Q: What does r2SCAN meta-GGA give for YRu2B2 (space group No. 70)?
A: The modulus of rigidity is 59.5 GPa, the Young's modulus E is 162 GPa, the Poisson coefficient is 0.36, the ρ is 7.28 g/cc, the bulk modulus is 190 GPa and the Ranganathan–Ostoja-Starzewski anisotropy index is 1.0.

Task: estimate the r2SCAN+U result for double perovskite La2NiTiO6.
Answer: modulus of rigidity 81.7 GPa, Young's modulus E 211 GPa, Poisson coefficient 0.29, ρ 6.55 g/cc, bulk modulus 167 GPa and Ranganathan–Ostoja-Starzewski anisotropy index 0.10